DFT results

r2SCAN predicts that the AlNi6Zn5 (121) surface (space group P2/m) (treated as non-magnetic) has a surface energy of 1.68 J/m². r2SCAN predicts that the (01-16) surface of BaLa4Ti4O15 (space group P3c1) has a surface energy of 1.13 J/m². r2SCAN gives the Ga8GeO14 (001) surface (space group Pmc21) (remark: perhaps lowered by a distortion) a surface energy of 1.05 J/m². r2SCAN+rVV10 predicts that the (001) surface of Pb3SnTe4 (space group P4/mmm) has a surface energy of 0.35 J/m². r2SCAN gives the AlCoFe14 (111) surface (space group Cmmm) a surface energy of 2.48 J/m². r2SCAN gives the BGe2V5 (411) surface (space group I4/mcm) a surface energy of 2.37 J/m². r2SCAN+rVV10 gives the Cd3Na13 (120) surface (space group Amm2) a surface energy of 0.32 J/m². r2SCAN+rVV10 gives the Cu2LaSb2 (111) surface (space group P4/nmm) a surface energy of 0.81 J/m². r2SCAN predicts that the (310) surface of NdCd6 (space group I4/mmm) has a surface energy of 0.72 J/m². r2SCAN+rVV10 gives the O8SnZr3 (001) surface (space group I-42m) a surface energy of 1.55 J/m². r2SCAN gives a (110) slab of indium sulfoiodide (InSI) (space group I41/a) a surface energy of 0.03 J/m². r2SCAN predicts that the Ni6Pr12Zn (100) surface (space group Im-3) (treated as non-magnetic) has a surface energy of 1.00 J/m². r2SCAN predicts that the CN3Zr4 (01-18) surface (space group R-3m) has a surface energy of 1.62 J/m². r2SCAN+rVV10 gives the SbSc3Te2 (103) surface (space group Immm) a surface energy of 0.59 J/m². r2SCAN gives the (11-20) surface of Sr4FeO6 (space group R-3c) a surface energy of 0.76 J/m². r2SCAN gives the Pt2Rh5 (103) surface (space group I4/mmm) a surface energy of 2.27 J/m². r2SCAN+rVV10 gives the Cd4HgTe5 (11-23) surface (space group R3m) a surface energy of 0.40 J/m². r2SCAN+rVV10 predicts that the (010) surface of RbScF4 (space group Cmcm) has a surface energy of 0.34 J/m². r2SCAN+rVV10 gives the (331) surface of Zn3MnSe4 (space group P-43m) a surface energy of 0.71 J/m². r2SCAN predicts that the SiZr3 (510) surface (space group P42/n) has a surface energy of 1.94 J/m². r2SCAN gives the BiGaSn2 (11-26) surface (space group R3m) a surface energy of 0.53 J/m². r2SCAN predicts that the (100) surface of V6Mo5Fe (space group Immm) has a surface energy of 2.84 J/m². r2SCAN gives the CaCu4P2 (221) surface (space group P42/mnm) a surface energy of 1.04 J/m². r2SCAN predicts that the CPtZr3 (010) surface (space group Cmcm) has a surface energy of 2.11 J/m². r2SCAN+rVV10 gives the (100) surface of Y3BeGe2 (space group Pnma) a surface energy of 1.39 J/m². r2SCAN predicts that the Ga5Ti4 (301) surface (space group I4/mmm) has a surface energy of 1.54 J/m². r2SCAN gives the Co8TaTi3 (01-12) surface (space group R3m) a surface energy of 2.68 J/m². r2SCAN gives the (001) surface of K2Nb5O9 (space group P4/mmm) a surface energy of 0.95 J/m². r2SCAN gives the Fe3Ir8 (113) surface (space group C2/m) a surface energy of 2.31 J/m². r2SCAN gives the (3-2-12) surface of Sr6ScGa(BO3)6 (space group R-3) a surface energy of 1.05 J/m². r2SCAN predicts that the (0001) surface of Cr5Se6S2 (space group P-3m1) has a surface energy of 0.53 J/m². r2SCAN predicts that the MgSe3Zn2 (310) surface (space group Cmc21) has a surface energy of 0.41 J/m².